DFT results

crystal & symmetry & case & functional & average outward breathing displacement of the defect's nearest neighbours [Å] & maximum atomic displacement in the host lattice [Å] \\
\hline
SnGe$_3$ & #156 & neutral missing Sn atom (site 2 of 2), supercell of 32 atoms & DFT (LDA) & -0.550 & 0.599 \\
CaMg$_2$As$_2$ & #164 & neutral Ca on the Mg site, supercell of 30 atoms & DFT-PBE & 0.114 & 0.128 \\
Cd$_3$Se$_2$Te & #36 & neutral Se on the Cd site (next to 3 Se and 1 Te), supercell of 36 atoms & DFT-r2SCAN & 0.082 & 0.221 \\
Al$_2$PAs & #8 & neutral missing As atom (site 3 of 3), supercell of 48 atoms & DFT-PBEsol & -0.276 & 0.378 \\